Calculated properties

Crystal & Symmetry & Functional & Electron band mass [m0] \\
\hline
Mg$_2$ZnSSeTe & C2 & r2SCAN & 0.22 \\